Simulation summary

Formula  Symmetry  System  Theory  Remark  Result  expt.
LiSrAs  P4/nmm  -  r2SCAN+SOC  doubtful  direction-averaged hole mass m_h (harmonic mean) 0.321 m_0  -
CaSnBr₄  C2/m  -  LDA  -  ΔE_f -1.73 eV/atom  -
La2Cu2GeGa  P-6m2  -  PET-OMat-S (machine-learned potential)  -  bulk modulus 65 GPa  -
PtCuAgZn  P4mm  -  r2SCAN  -  ΔE_f -0.18 eV/atom  -
Au₂SnSb  R3̄m  -  r2SCAN  -  electronic DOS in a window of about ±0.2 eV centered on the Fermi energy 0.404 states/eV per atom; average v_F 10.36 10⁵ m/s; orientationally averaged unscreened plasma frequency 8.477 eV; ω_p (basal plane) 8.856 eV; c-axis unscreened plasma energy 7.663 eV; mean ρ_0 × λ over crystal directions 8.726 10⁻¹⁶ Ω m²  -
LaPd5Al2  I4/mmm  -  PET-OMat-S (machine-learned potential)  -  bulk modulus 117 GPa  -
MnS₂  R3̄m  +3.6% biaxial strain in the (0001) plane, other dimensions held  optB88-vdW  -  highest spin moment of any atom 2.974 Bohr magnetons  unstrained MnS2 (pyrite, Pa-3): ordered moment 5 μB (for Mn)
NbPtGe  P6₃mc  -  PBEsol  -  frequency of the lowest Γ-point optical mode (negative values denote imaginary frequencies) 76.27 cm-1  -
Cd₅Sn₃Se₈  R3̄m  +1.5% biaxial strain in the (0001) plane  optPBE-vdW  -  electronic DOS in a window of about ±0.4 eV centered on the Fermi energy 0.161 states/eV per atom; ΔE vs. the undeformed cell 2.645 meV per atom; ⟨σ_∥⟩ (tension positive) 1.191 GPa  -
C15 TiCo2  Fd-3m  +1.8% shear strain between [001] and [110]  PET-MAD-S 1.6 (machine-learned potential)  -  frequency of the lowest Γ-point optical mode (negative values denote imaginary frequencies) 35.42 cm-1  -
HfZrCl4  Pm  -  r2SCAN+rVV10  -  calculated band gap 1.04 eV  -
SrLa2SnO6  R3  -  SCAN+rVV10  -  average volume per atom 15.5 Å³/atom  -
ordered Sc₀.₂In₀.₆Ga₀.₂N  R3m  -2.25% biaxial strain in the (0001) plane, other dimensions held  LDA  -  calculated band gap 0.58 eV  -
HfZr₂VN₄  P6̄m2  -  r2SCAN+SOC  -  electronic DOS in a window of about ±0.2 eV centered on the Fermi energy 0.463 states/eV per atom  -
RbAuO₂  C2/m  on the lattice of KAuO2  HSE06  -  strong optical absorption onset E_onset at 10 μm⁻¹ 4.562 eV; reflectance R at λ = 589 nm 11.41 %; n(589 nm) 2.020; extinction coefficient κ (λ = 589 nm) 0.000; n(193 nm) 1.933; extinction coefficient κ (λ = 193 nm) 0.837  -
TiV2C2  R-3m  -  AM05  -  average volume per atom 10.4 Å³/atom  -
La₃InS  Pm3̄m  -  PET-OMat-S (machine-learned potential)  -  v_L (polycrystal) 3.868 km/s; shear sound speed (polycrystalline) 2.119 km/s; Debye temperature derived from elastic moduli 218.5 K  -
Ca2AuP  Fm-3m  on the lattice of Ba2AuP  HSE06  -  calculated smallest valence-to-conduction band gap at the same k-point 0.374 eV  -
Ir4Pd  I4/m  -  r2SCAN  -  lattice constant a 6.089 Å; c 3.856 Å; ρ_calc 20.33 g/cm^3; nearest-neighbor distance averaged over all atoms 2.684 Å; Pd–neighbour distance averaged over the 12 closest atoms 2.733 Å  -
ordered GeS₀.₅Se₀.₅Te  P3m1  -  rVV10  -  ΔE_f -0.03 eV/atom  -
MnPd₅  P6̄2m  -  HSE06  not the ground state  shear sound speed (polycrystalline) 2.128 km/s; Debye temperature derived from elastic moduli 288.3 K  -
LuOsSi₃  I4mm  -  HSE06  -  elastic stiffness coefficient c33 249.9 GPa; elastic stiffness coefficient c44 61.16 GPa; Poisson's ratio (Voigt–Reuss–Hill average) 0.327; v_L (polycrystal) 4.908 km/s; shear sound speed (polycrystalline) 2.491 km/s; Debye temperature derived from elastic moduli 324.7 K  -
CdHg2Mg2Te5  R3m  -  r2SCAN+SOC  doubtful: it includes the strain energy of another functional's geometry  ΔE_f -0.62 eV/atom  -
Nb₃Cu  Pm3̄n  -  r2SCAN  -  electronic DOS in a window of about ±0.2 eV centered on the Fermi energy 1.334 states/eV per atom; shear modulus (VRH average) 68.11 GPa; aggregate Young's modulus Y (VRH) 181.1 GPa; elastic stiffness coefficient c11 311.1 GPa; elastic stiffness coefficient c12 110.2 GPa; elastic stiffness coefficient c44 52.26 GPa  -
ordered ZrZnGa₀.₅Al₀.₅  P6̄m2  -  HSE06  without LO-TO splitting  top zone-centre optical mode 344 cm-1  -
ordered LiBa₀.₅Ca₀.₅As  P3̄m1  -  MACE-MPA-0 (machine-learned potential)  -  average volume per atom 23.7 Å³/atom  -
Hf2TiNbN4  P3m1  -  HSE06  doubtful: it includes the strain energy of another functional's geometry  ΔE_f -1.57 eV/atom  -
Ba₂LuPO₆  Fm3̄m  -  LDA  -  average volume per atom 12.1 Å³/atom  -
AgTlTe  P4/nmm  -  rMS-RPBEl  doubtful: it includes the strain energy of another functional's geometry  ΔE_f -0.21 eV/atom  AgTlTe (Pnma): formation enthalpy -63.6 kJ/mol (298 K, EMF)
TiRuRhAl  F4̄3m  -  MS2  -  average volume per atom 13.7 Å³/atom  -
Sc₂ZrGa  P4/mmm  -  r2SCAN  -  ab-plane electron-phonon resistivity at room temperature 36.68 micro-ohm cm; phonon-induced electrical resistivity in the c direction at room temperature 92.91 micro-ohm cm; λ_ep 0.519; electronic mean free path ℓ at room temperature 3.138 nm  -
ZrSHCl  R3m  +1.2% uniaxial strain along [1-100]  r2SCAN+D3(BJ)  without LO-TO splitting  top zone-centre optical mode 1345 cm-1  -